Simulation summary

monoclinic Hf₂ZrSnS₈ (C2/m), ultrathin sheet, 1L
functional: HSE06+D3(BJ)
calculated minimum direct band gap: 2.167 eV
harmonic average of the effective mass of holes over crystal directions: 0.384 m₀

tetragonal CaAg₅F₈ (I4̄)
functional: MGGAC
density of states within about 0.4 eV of the Fermi energy: 0.451 states/eV per atom

trigonal AgTeF₆ (P3̄1c)
functional: r2SCAN
density of states within about 0.4 eV of the Fermi energy: 0.211 states/eV per atom

orthorhombic VPd₅ (Cmmm), (010) surface plane, slab thickness = 22.8 Å
functional: r²SCAN+rVV10
density of states within about 0.2 eV of the Fermi energy: 0.963 states/eV per atom
spin polarization ratio near the Fermi energy: 42.61 %
maximum spin magnetic moment on a single atom: 1.590 Bohr magnetons

orthorhombic lead(IV) oxide (PbO₂) (Pnnm), fluorine substitutional on oxygen, 1-in-16 replacement
functional: HSE06
substitution energy E_sub: -2.26 eV

MoCo2Pt, (100) film, about 7 Å thick
functional: LDA
density of states within about 0.2 eV of the Fermi energy: 1.365 states/eV per atom
spin polarization ratio near the Fermi energy: -24.11 %
maximum spin magnetic moment on a single atom: 0.983 Bohr magnetons

tetragonal LaTeSe₂O (P4/nmm)
functional: PBEsol
formation energy from the elements: -1.63 eV atom⁻¹

trigonal Nb₄VC₂N₃ (P3m1), cobalt substitutional on vanadium, 1-in-4 replacement
functional: r2SCAN
substitution energy E_sub: 2.32 eV

orthorhombic ordered MnAl₁.₅Ga₁.₅ (C222)
functional: r2SCAN
density of states within about 0.4 eV of the Fermi energy: 0.409 states/eV per atom
spin polarization ratio near the Fermi energy: -2.83 %
Hill-averaged shear modulus G_H: 46.83 GPa
VRH Young's modulus: 115.3 GPa
maximum spin magnetic moment on a single atom: 3.290 Bohr magnetons
transverse elastic wave velocity in the polycrystal: 2.885 km/s

α-V2O5 (Pmmn)
functional: SOGGA
conduction-band effective mass: 2.81 m₀

monoclinic ScInS₃ (P2₁/m), ultrathin sheet, 2L
functional: HSEsol
calculated minimum direct band gap: 3.023 eV
harmonic average of the effective mass of holes over crystal directions: 1.532 m₀

trigonal Pt₂In₃ (P3̄m1), gold substitutional on platinum, 1-in-18 replacement
functional: HSE06
substitution energy E_sub: 1.10 eV

orthorhombic PbCd₃Se₃Te (Pmm2), arsenic substitutional on tellurium, 1-in-4 replacement
functional: PBEsol
substitution energy E_sub: 1.36 eV

NaZnSeH (R-3m)
functional: r²SCAN+D3(BJ)-ATM
calculated maximum bandgap in the neighbourhood of the Fermi energy: 2.783 eV
calculated electronic gap between occupied and empty levels: 2.783 eV

Sc3NiCu2 (Cmmm), (010) surface, 13.4 Å film
functional: r2SCAN
density of states within about 0.2 eV of the Fermi energy: 0.776 states/eV per atom

trigonal ordered In₀.₇₅Ga₀.₂₅P₀.₂₅As₀.₇₅ (P3m1), (112̄0) surface plane, slab thickness = 6.3 Å
functional: PBEsol+D3(BJ)
remark: doubtful: it includes the strain energy of another functional's geometry
surface energy σ: 0.83 J/m²